Simulation summary

## K2NbO6Ta (R3m, no. 160), under biaxial strain of -1.5% in the (0001) plane
rev-vdW-DF2 results
CBM effective mass: 0.44 m0

## LaScO3 (P3m1)
rSCAN results
CBM effective mass: 1.01 m0

## CdMgO4Zn2 (P3m1, no. 156)
DFT (PBE) results
CBM effective mass: 0.17 m0

## Cl5Re2Se4 (P1, no. 1)
TASK results
remark: doubtful
CBM effective mass: 3.54 m0

## LaNaO6Sn2 (Fm-3m, no. 225), at a pressure of 10 GPa
DFT (r2SCAN) results
CBM effective mass: 0.27 m0

## O9Pb3Ti2Zr (P4mm, no. 99)
DFT (PBE) results
CBM effective mass: 0.82 m0

## CuNaO (I4/mmm, no. 139), under biaxial strain of +1% in the (001) plane
DFT (PBEsol) results
CBM effective mass: 0.59 m0

## S4SeZn5 (R3m, no. 160)
DFT (PBE) results
CBM effective mass: 0.15 m0

## ScInN2 (Pmn21), +2.4% uniaxial strain along [001]
DFT (PBEsol) results
CBM effective mass: 0.33 m0

## O2SnZn (P4mm, no. 99)
rSCAN results
remark: doubtful
CBM effective mass: 0.54 m0

## scheelite-type IKO4, at the lattice parameters of KO4Br
DFT (PBEsol) results
CBM effective mass: 0.67 m0

## OSn (Cmc2_1, no. 36), at a pressure of 1 GPa
PBE+D3(BJ) results
CBM effective mass: 0.26 m0

## O5Ta2 (Pmm2, no. 25), under biaxial strain of +2% in the (001) plane
RPBE results
CBM effective mass: 0.56 m0

## GeHf2O8Sn (Cmm2, no. 35), at a pressure of 4 GPa
DFT (PBE) results
CBM effective mass: 0.42 m0

## Al2BN3 (P3m1), at 2 GPa
vdW-DF-cx results
remark: doubtful
CBM effective mass: 0.67 m0

## SSe3V2, two-dimensional crystal
DFT (r2SCAN) results
remark: doubtful
CBM effective mass: 0.64 m0